Calculated properties

Crystal & Symmetry & Case & Method & Remark & Result \\
\hline
indium zinc oxide (amorphous, 1 In per 3 Zn) & - & Zn atom (bonded to 4 O; 2.47 Å from the defect) at interstitial H (charge -1; as H on metal; nearest metals Zn at 1.7 Å, Zn at 1.7 Å, Zn at 2.5 Å, Zn at 2.7 Å and Zn at 2.8 Å) & HSE06 on r²SCAN geometries & such values missed their lab check; a learned potential made the glass; usually not the lowest form at this charge & quadrupole coupling C_Q of ⁶⁷Zn -27.0 MHz \\
one Bi atom on free-standing monolayer 1H-MoS2 with a vacancy of one Mo and three of its S neighbours (cut from the upper face) & - & - & RPBE on r²SCAN+rVV10 geometries & the same calculation in r2SCAN+rVV10 missed its lab check & binding energy (at its deepest site, against the free atom, positive if bound) 1.62 eV; energy relative to the free atom (at the transition state for passing through) -0.13 eV; energy relative to an adatom on the pristine sheet (at its deepest site) -1.67 eV; energy relative to an adatom on the pristine sheet (at the transition state for passing through) -0.18 eV \\
monoclinic indium gallium zinc oxide (InGaZnO$_4$) & P2/m & vanadium substitutional on Ga, Ga and Zn ordered in rows, charge +2, atom: Zn with 5 O at 1.96 to 2.27 Å, 3.4 Å from the defect & r²SCAN & - & Bader charge of Zn (ground state) 1.35 e; change in the Bader charge of Zn (from the perfect crystal) 0.02 e \\
Ca/Ta co-doped zinc-blende AlN (16.7% Ca and 8.33% Ta, as fractions of cation sites) & - & no applied stress, one SQS realization with cell contents Al$_{36}$Ca$_8$Ta$_4$N$_{48}$ & LDA & not checked against measurements & energy relative to the wurtzite phase 113.1 meV per formula unit \\
adsorbate-free Si(100)-p(2×2), buckled dimers & - & etch step SF6(g) → 3 F (each on 1 Si) + SF3 (on 1 Si) (SF6 breaking its S-F bond), 1.18 nm² surface cell & transition-state theory on RPBE//r²SCAN+rVV10 & not checked against measurements & log10 of the rate of crossing the barrier in s⁻¹ (from the gas at 1 Torr, per free site, 25 °C) -5.4; log10 of the rate of crossing the barrier in s⁻¹ (from the gas at 1 Torr, per free site, 250 °C) -1.8; log10 of the rate of crossing the barrier in s⁻¹ (from the gas at 1 Torr, per free site, 600 °C) 0.5 \\
N dangling bond with three Ga back bonds close to the interface of Al$_2$SiO$_5$ on (0001) GaN & - & 1.1 Å into the GaN from interface 2, the N face, (000-1), of GaN against Al2SiO5, total charge 0, reaction: among the atoms of N• + H2, a step that breaks N-H and forms N-H & HISS & one path at one site in one model; the dangling bond's spin starts on another atom; not checked against measurements & reaction energy (final less initial state) 0.00 eV \\
indium gallium oxide (amorphous, 1 In per 1 Ga) & - & O atom (bonded to 2 In and 1 Ga; 3.38 Å from the defect) at interstitial H (charge -1; as a hydroxyl; nearest metals In at 2.7 Å, In at 2.7 Å, Ga at 2.9 Å, In at 3.0 Å and In at 3.0 Å) & r²SCAN & such values missed their lab check; a learned potential made the glass; metals trap two of the electrons, and in HSE06 such forms are almost never as stable as charge +1 & quadrupole coupling C_Q of ¹⁷O 4.32 MHz; field-gradient asymmetry η 0.64 \\
amorphous phase of In-Ga-Zn-O with 3:1:2 cation stoichiometry & - & O atom (of a hydroxyl; neighbours Zn at 1.94 Å (which has 4 O), Zn at 2.11 Å (4 O), In at 2.30 Å (6 O); H at 0.975 Å; 0.98 Å from the defect) at interstitial H (charge +1; as a hydroxyl; nearest metals Zn at 2.3 Å, Zn at 2.5 Å, Zn at 2.5 Å, In at 2.6 Å and In at 2.7 Å) & HSE06 ΔSCF on r²SCAN geometries & a learned potential made the glass; without the cell's charged background, about 0.2 eV higher per unit of positive charge & core-level O 1s binding-energy shift (relative to its element's mean in the defect-free film) 2.00 eV \\
wurtzite AlN with Zn on 12.5% of the cation sites and Si on 12.5% of the cation sites & - & stress-free, one quasi-random Al36Zn6Si6N48 cell, lowest unconstrained path found for polarization reversal in 48 formula units & PBEsol & not checked against measurements & switching barrier 81.2 meV per formula unit \\
the aqueous oxidation of the Ge-Si bond of GeH(SiH3)(OH)-SiH3 (a cluster model of SiGe) by H2O2 & - & 3 further explicit waters, etchant at 1 mol/L, multistep oxidation & ωB97M-V/SMD//B3LYP-D4 & this method missed its lab check & electronic energy of the reactant complex relative to the separated reactants -35.0 kJ/mol; electronic energy of the first transition state relative to the separated reactants (Si-O forms and 2 H transfers) 31.9 kJ/mol; electronic energy of the first intermediate relative to the separated reactants (with the bond whole) -4.1 kJ/mol; electronic energy of the second transition state relative to the separated reactants (Ge-Si breaks) 29.1 kJ/mol; electronic energy of the second intermediate relative to the separated reactants (with the bond broken and nothing in its place) -6.3 kJ/mol; electronic energy of the third transition state relative to the separated reactants (Ge-O forms and O-O breaks) 34.1 kJ/mol \\
S occupying Ru sites at the coincidence-lattice interface of RuAl(110) against Ta-terminated TaN(0001) (WC structure) & - & solute coverage 1 atom per 1.51 nm², 6:10 coincidence cell, 24.7° rotation, TaN strained 1.6% and -0.5% & RPBE & the same calculation in r2SCAN missed its lab check; an idealized interface, with no sites tried inside the TaN; the conductor would break within itself first & Rice-Wang change in the work of separation per solute atom (negative if embrittling) (solute on the RuAl fracture surface) -1.36 eV \\
a-Si$_3$N$_4$ with 4.3 NH$_2$/nm² and 4.3 NH/nm² & - & MoO2Cl2 adsorbed on a full inhibitor layer of 1,2,4-triazole (bound by triazole + NH2* → C2H2N3* + NH3; 3.4 per nm²), less one molecule per cell,, 1.16 nm² periodic slab, gas held at 10 Pa & transition-state theory on optB88-vdW//r²SCAN+rVV10 & not checked against measurements; one patch of a glass that a learned potential made; the slab has a lower form; with estimated vibrations & log10 of the equilibrium fractional coverage by the intact molecule, ignoring reactions (400 °C) -3.1 \\
CHF3 adsorbed on fluorinated monoclinic HfO2(-111), with 18.3 F per nm² & - & coverage 0.76 per nm², intact & r²SCAN+rVV10 & the surface is metastable, as it has a lower form & deformation energy of the surface 0.12 eV; deformation energy of the adsorbate 0.05 eV; interaction energy of the deformed adsorbate and surface -0.60 eV; nonlocal dispersion term of the adsorption energy -0.24 eV; zero-point energy change on adsorption 0.03 eV; highest harmonic wavenumber of the adsorbate 3151 cm-1 \\
amorphous In-Ga-Zn oxide (In:Ga:Zn = 4:2:3) & - & O atom (bonded to 2 In, 1 Ga and 1 Zn at 1.84 to 2.23 Å), defect-free, quenched sample 6 & HSE06 on r²SCAN geometries & such values missed their lab check; a learned potential made the glass & quadrupole coupling C_Q of ¹⁷O -3.44 MHz \\
gaseous P(CF3)3 & - & name: tris(trifluoromethyl)phosphine & B2GP-PLYP-D3(BJ)//ωB97X-D3(BJ) & not checked against measurements & adiabatic ionization energy 10.68 eV; adiabatic electron affinity 0.68 eV; anion vertical detachment energy 2.91 eV \\
wurtzite AlN with carbon and oxygen impurities occupying 2.08% and 2.08% of the anion sublattice, respectively & - & variable-cell relaxation to zero stress, Al$_{48}$CN$_{46}$O supercell & LDA & the same calculation in r2SCAN+rVV10 missed its lab check & electromechanical coupling kt² 6.5 % \\
H$_3$PO$_4$-promoted aqueous-phase hydrolysis of the Si-N linkage in the Si(OH)$_3$-N(CH$_3$)$_2$ cluster representing SiCN & - & associative pathway, 3 additional explicit waters, etchant concentration 1 mol/L & ωB97M-V/SMD//B3LYP-D4 & this method missed its lab check; ωB97M-V's Si-N barriers are far below those from measured etch rates & Gibbs energy barrier at 25 °C (largest rise from the reactants or any minimum reached first, even off the path) 32.6 kJ/mol; log10 of the Eyring rate per bond in s⁻¹ (25 °C, 1 mol/L of etchant) 7.1 \\
clean InAs(110) & - & reaction Mg (adatom) + In (top layer) → Mg (top layer) + In (adatom) (an adatom's exchange into the top layer), 1.57 nm² cell & transition-state theory on HSE06-D3(BJ)//r²SCAN+rVV10 & not checked against measurements & log10 of the rate constant of crossing the barrier in s⁻¹ (400 °C) 5.3; log10 of the rate constant of crossing the barrier in s⁻¹ (550 °C) 6.6; log10 of the rate constant of crossing the barrier in s⁻¹ (700 °C) 7.5 \\
the reaction Co(CH2CHCH2)(CO)2* → Co(CO)2* + CH2CHCH2* on Al/Co-terminated CoAl(110) & - & - & optB88-vdW//rev-vdW-DF2 & the same calculation in rev-vdW-DF2 missed its lab check; no saddle was found on the path & energy of the proposed path's top above the adsorbed reactant 0.84 eV \\
isolated Ir adatom at an Ni-alloyed B-type step edge on Ir(111) (Ni in alternate edge sites) & - & - & RPBE & the adatom is metastable, as it's lower once it enters or rearranges the surface; the added element's arrangement is assumed & energy at the step's foot relative to the terrace -0.789 eV \\
amorphous In-Ga-Zn oxide (In:Ga:Zn = 1:3:2) & - & Ga atom (bonded to 4 O at 1.80 to 1.87 Å) (the higher in coupling of 2 such), defect-free, quenched sample 7 & r²SCAN & such values missed their lab check; a learned potential made the glass & quadrupole coupling C_Q of ⁷¹Ga 17.1 MHz; field-gradient asymmetry η 0.72 \\
the reaction Ir(Me-amd)(CO)2* + H* → Ir(CO)2* + HMe-amd* on Si-terminated IrSi(011) (axes b < a < c) & - & HMe-amd: N,N'-dimethylacetamidine, Me-amd: N,N'-dimethylacetamidinate & RPBE//rev-vdW-DF2 & this method puts whole depositions too far uphill & reaction energy (each species adsorbed separately) -1.16 eV \\
pair of neutral In and Cs atoms in vacuum & - & spin-polarized (unrestricted), lowest state found & scalar-relativistic r²SCAN & - & expectation value of S² (2.4 Å apart) 2.01; expectation value of S² (2.6 Å apart) 2.01; expectation value of S² (2.8 Å apart) 2.01; expectation value of S² (3 Å apart) 2.01 \\
gas-phase dissociative ionization e⁻ + SnH3(iPr) → SnH3⁺ + iPr + 2 e⁻ & - & - & r²SCAN-D4//ωB97X-D3(BJ) & not checked against measurements & thermochemical threshold energy at 0 K 10.01 eV \\
gaseous BCl2I & - & name: dichloroiodoborane & CCSD(T)//ωB97X-D3(BJ) & - & vertical ionization energy 10.00 eV; adiabatic ionization energy 9.77 eV \\
amorphous SiO$_2$ with 4.1 Si-CH$_3$ groups/nm² & - & reaction HfCp(NMe2)3 → Hf(C5H5)(NMe2)2* + NMe2* (opening one of the surface's Si-O bonds; HfCp(NMe2)3 = (cyclopentadienyl)tris(dimethylamido)hafnium), 1.45 nm² periodic slab, gas held at 10 Pa & transition-state theory on ωB97M-V//r²SCAN+rVV10 & r2SCAN+rVV10 missed its lab check on sticking probabilities; an unconfirmed saddle; may include the release of crowding strain; one patch of a glass that a learned potential made; the product can fall back, so it assumes a further step that takes 1 s; the slab may have a lower form; with estimated vibrations & log10 of the net rate per site in s⁻¹, ignoring competing reactions (150 °C) -9.6; log10 of the net rate per site in s⁻¹, ignoring competing reactions (250 °C) -10.8; log10 of the net rate per site in s⁻¹, ignoring competing reactions (350 °C) -11.6; log10 of the net rate per site in s⁻¹, ignoring competing reactions (450 °C) -12.2 \\
substitutional W at the S site in a freestanding 2H-WS$_2$ monolayer under a tensile biaxial strain of 2% & - & - & HSE06 & - & most stable charge with Fermi level in mid gap 0.00 e; highest stable charge 1 e; lowest stable charge -1 e \\
[Pt(H$_2$O)$_4$]2+ cation in aqueous media & - & square planar, S = 0 & B3LYP-D4/C-PCM with no outer waters & - & bond length from Pt to water 2.040 Å \\
hydrogen-containing amorphous carbon (36 at.% H, cell formula C$_{96}$H$_{54}$) & - & one Ne atom, bottleneck site of one cell, centred 1.43 Å from the nearest atom of the original gas-free glass, encircled by 26 C ring atoms, nearest contact neon to hydrogen at 1.92 Å & r²SCAN+rVV10 & the glass is a bond-switching model & length of the hop over the barrier 6.9 Å; largest net move of an atom of the glass in the hop over the barrier 0.1 Å; barrier of that single hop from its shallower side (at coarser settings) 0.99 eV; barrier of that single hop from its deeper side (at coarser settings) 1.11 eV \\
reaction Ti(CH3)(NH3)Cp2* → Ti(CH3)(NH2)Cp2* + H* on N/Ti-terminated TiN(100) & - & - & harmonic transition-state theory on optB88-vdW//rev-vdW-DF2 & the same calculation in rev-vdW-DF2 missed its lab check on barriers & log10 of the forward rate constant in s⁻¹ (200 °C) 7.5; log10 of the forward rate constant in s⁻¹ (300 °C) 8.4; log10 of the forward rate constant in s⁻¹ (400 °C) 9.0; log10 of the backward rate constant in s⁻¹ (300 °C, per site at unit coverages) 4.6 \\
gaseous SiCl(NH2)2 & - & name: diamidochlorosilicon & binary-encounter-Bethe (BEB) theory on Hartree-Fock orbitals with an ωB97M-V threshold & not checked against measurements & total electron-impact ionization cross section at 50 eV 10.6 Å²; total electron-impact ionization cross section at 70 eV 11.2 Å²; total electron-impact ionization cross section at 100 eV 10.8 Å²; total electron-impact ionization cross section at 200 eV 8.47 Å²; total electron-impact ionization cross section at 500 eV 4.92 Å²; total electron-impact ionization cross section at 1000 eV 2.97 Å² \\
cleavage of adsorbed SiBr$_3$CH$_3$ into adsorbed SiBr$_2$CH$_3$ and one Br adatom on the Si-terminated (021) face of TiSi$_2$ in the C49 structure (lattice constants ordered a < c < b) & - & - & RPBE//rev-vdW-DF2 & not checked against measurements & reaction energy (each species adsorbed separately) -0.64 eV \\